Computed values

Calculations on diffusion of the Si vacancy along the coincidence interface of Si-terminated CoSi2(111) with Ru(0001) (7:13 coincidence cell, rotation angle 5.2°, Ru strained by 2% and 2%) with DFT-r2SCAN (remark: this method missed its lab check; an idealized interface) yield a segregation energy from the same defect in bulk CoSi2 (negative if bound) of -0.49 eV. With DFT-r2SCAN, we obtain for diffusion of the pair of substitutional As and a vacancy on Si sites along the Σ11 (113)[1-10] symmetric tilt grain boundary in fluorite CoSi2 (remark: not checked against measurements) a segregation energy from the same defect in bulk CoSi2 (negative if bound) of -1.74 eV.